formula & space group & system & functional & remark & result \\
\hline
gaseous Pd(Me-amd) & - & name: (N,N'-dimethylacetamidinato)palladium & ωB97M-V//ωB97X-D3(BJ) & not checked against measurements & adiabatic electron affinity (rearranged anion) 1.21 eV \\
tetragonal (P42/nmc) Hf0.5Zr0.5O2 with Si on 6.25% of the cation sites and Ce on 6.25% of the cation sites & - & stress-free, one quasi-random Hf14Zr14Si2Ce2O64 cell & r2SCAN+rVV10 & the tetragonal cell is distorted, and is tetragonal only on average & Q$_{Bader}$(Si), mean 3.31 e; Q$_{Bader}$(Hf), mean 2.74 e; Q$_{Bader}$(Zr), mean 2.69 e; Q$_{Bader}$(Ce), mean 2.43 e; Q$_{Bader}$(O), mean -1.37 e \\
monoclinic HfO2 & P21/c & Ta on Hf's site next to interstitial N, charge +1, spin 1/2, about C1 symmetry, nucleus: O with 1 Ta at 2.00 Å and 2 Hf at 2.09 to 2.14 Å, 2.93 Å from the atom with the most spin & r2SCAN on HSE06 geometries & this charge is never the stable one; the sign means little, as η is near 1 & oxygen-17 quadrupole coupling constant (QCC) -2.03 MHz \\
the reaction AlH2* + CuI* → AlH2I* + Cu* on Cu(111) & - & - & harmonic transition-state theory on rev-vdW-DF2 & this method missed its lab check on barriers & log10(k$_f$/s⁻¹) at 200 °C, per site at unit coverages 11.4; log10(k$_f$/s⁻¹) at 300 °C, per site at unit coverages 11.6; log10(k$_f$/s⁻¹) at 400 °C, per site at unit coverages 11.7; log10(k$_{rev}$/s⁻¹) at 300 °C, per site at unit coverages 11.7 \\
H interstitial in amorphous In-Ga-Mg-O (In:Ga:Mg = 1:1:1) & - & 154-atom sample no. 4, Fermi level at the conduction band minimum, against ½H2 & HSE06 (relaxed in HSE06) & a learned potential made the glass; not checked against measurements & formation energy at the most stable site in charge state +1 -0.76 eV; formation energy at the energetically preferred site for net charge -1, taking only the hydride form for the -1 state 0.35 eV; formation energy of a hydroxyl with two nearby trapped electrons at the most stable site in charge state -1 -0.36 eV \\
monoclinic ZrO$_2$ & P2$_1$/c & C interstitial (C$_\text{i}$), net spin 1 μB at charge -3 and 0 μB at charge -4, in a metastable form at charge -3 & r2SCAN + one-dimensional multiphonon theory with HSE06 coupling & one charge is never the lowest (negative U); the same atoms are lower as another defect; the host also self-traps holes; other routes probably dominate; such values missed their lab check badly, and real capture can be far faster & direct MPE hole capture cross section at room temperature (initial charge -4) 9.5e-22 cm² \\
the reaction Ru(CH2CHCH2)2(cod)* → Ru(CH2CHCH2)(CH2CCH2)(cod)* + H* on Ru(0001) precovered with 7.5 CO per nm² & - & 1.59 nm² cell, cod: 1,5-cyclooctadiene & optB88-vdW//rev-vdW-DF2 & the same calculation in rev-vdW-DF2 missed its lab check on clean surfaces' barriers; the clean surface's value is doubtful; it binds differently on the clean surface & ΔE$_{TS}$ relative to the clean surface (gas-phase reference for both) -0.13 eV \\
gaseous Al(NH2) & - & name: amidoaluminium & binary-encounter-Bethe (BEB) theory on Hartree-Fock orbitals with an ωB97M-V threshold & this method missed its lab check & peak value of the total electron ionisation cross-section Q$_{ion}$ 6.27 Å² \\
amorphous gallium zinc oxide with an atomic Ga:Zn ratio of 2:1 & - & O atom (bonded to 2 Ga and 1 Zn at 1.79 to 1.96 Å), defect-free, quenched sample 4 & r2SCAN with semicore states & such values missed their lab check; a learned potential made the glass & C_Q(¹⁷O) 5.46 MHz \\
BaTiO$_3$ perovskite with 1 Zn on Ti sites and 1 oxygen vacancy per 8 f.u. & - & lowest arrangement found, stress-free, space group Cm, pseudocubic axes a ≤ b ≤ c & LDA & not checked against measurements; includes local shifts around the defects & average polar displacement of Ti along a 0.029 Å; mean Ti polar displacement ⟨u$_b$⟩ 0.029 Å; average c-axis polar displacement of titanium atoms 0.043 Å \\
gas-phase oxidative addition of SiH$_2$Cl$_2$ to Cu(acac) to form CuH(SiHCl$_2$)(acac) & - & acac: acetylacetonate & transition-state theory with Eckart tunneling on PW6B95-D3(BJ)//ωB97X-D3(BJ) & the same calculation in ωB97M-V missed its lab check on rates; a lower saddle may exist; needs a change of spin, so may be far slower; may be far slower at low pressure; a path in another spin may be far faster & log10 of the high-pressure-limit rate constant (cm³ molecule⁻¹ s⁻¹) for the triplet pathway at 100 °C -43.1; log10 of the high-pressure-limit rate constant (cm³ molecule⁻¹ s⁻¹) for the triplet pathway at 200 °C -37.1; log10 of the high-pressure-limit rate constant (cm³ molecule⁻¹ s⁻¹) for the triplet pathway at 300 °C -33.2; log10 of the high-pressure-limit rate constant (cm³ molecule⁻¹ s⁻¹) for the triplet pathway at 400 °C -30.4 \\
substitutional Cl at the O site in low-density amorphous InGaZnO$_4$ (ρ = 4.75 g/cm³) & - & at an O site originally bonded to Zn at 2.06 Å, In at 2.07 Å, In at 2.09 Å, Fermi level at the conduction band minimum, against ½Cl2 and ½O2 & r2SCAN & a learned potential made the glass; not checked against measurements; one site in one model; includes a lasting rearrangement of the glass & E^f (q = +1) 0.40 eV \\
hydroxylated hexagonal La2O3(0001), with 10.0 OH per nm² & - & etch step *La + *OH + HF(g) → *La-F + H2O(g) (HF turning OH into H2O), 1.20 nm² cell & r2SCAN+rVV10 & the surface has many forms, and lower ones may exist; the surface is metastable, as it has a lower form & change in supercell dipole along the outward surface normal, from the pre-reaction surface to the post-reaction surface free of gaseous products -0.01 e Å \\
SiH$_2$Cl$_2$* → SiHCl$_2$* + H* elementary reaction on Si-terminated IrSi ((011) facet, axes b < a < c) with an F precoverage of 10.2 per nm² & - & 1.57 nm² cell & optB88-vdW//rev-vdW-DF2 & the same calculation in rev-vdW-DF2 missed its lab check on clean surfaces' barriers; the layer has a lower arrangement that the search missed; the surface itself rearranges; counts from the reactant's rearranged layer; the search may have missed a lower arrangement of the layer; may include a further rebuilding of the surface & transition-state level on the energy profile, with the gas-phase reactant as zero 0.33 eV \\
the gas-phase ion-pair formation e⁻ + CoCp(C4H6) → CoCp⁻ + 1,3-C4H6⁺ + e⁻ & - & ligand: butadiene & ωB97M-V//ωB97X-D3(BJ) & not checked against measurements; the double hybrid and the other functionals disagree; a structure keeps a stray imaginary mode & 0 K thermochemical limit for the reaction 10.25 eV \\
alpha-quartz SiO$_2$ & - & Zr substitutional on Si neighboring a Cu interstitial (Zr$_\text{Si}$–Cu$_\text{i}$), charge 0, spin 1/2, about C1 symmetry, nucleus: Cu with 3 O at 2.13 to 2.44 Å and 1 Zr at 2.61 Å, part of the defect and with the most spin & PBEsol on HSE06 geometries & transition-metal guests' couplings missed their lab check; this charge is never the stable one; the orbital term is left out, and may be large & axial hyperfine parameter b of copper-63 (A∥ = a$_{iso}$ + 2b) 21.3 MHz \\